Calculated properties

crystal  space group  system  theory  result
tetragonal Mn₆ZnPbC₂  No. 123  same cell size and shape as Mn₆ZnGaC₂  PBEsol  net magnetization 0.82 Bohr magnetons per atom
trigonal NbW₂MoS₈  No. 156  -  PBE+D3(BJ)  unit-cell parameter a 3.187 Å; lattice constant c 24.05 Å; ρ 6.381 g/cm^3; mean NN distance 2.419 Å
hexagonal ordered Ta₀.₂Nb₀.₈C  No. 187  -  PET-OMat-S (machine-learned potential)  mean atomic volume 11.7 Å3/atom
AlB2-type NbB2  P6/mmm  -  TPSS  density of states within about 0.2 eV of the Fermi energy 0.343 states/eV per atom; Fermi-surface average of vF 8.295 10⁵ m/s